Computed values

Y2Cr2CSi2 (100) (C2/m) (8.5 Å thick film) was studied in optPBE-vdW (remark: doubtful: it includes the strain energy of another functional's geometry), where its surface formation energy equals 2.42 J/m^2.